DFT results

AsSeCl in P3m1 / r²SCAN+D4 / enthalpy of formation: -0.4 eV atom⁻¹